With r2SCAN meta-GGA, we obtain for As at the Σ19 (116)[1-10] symmetric tilt grain boundary in bcc Mo (one solute atom per 0.61 nm²) (remark: this method missed its lab check) an impurity segregation energy from substitutional solution in bulk molybdenum, energetically most favourable site (negative if bound) of -1.87 eV.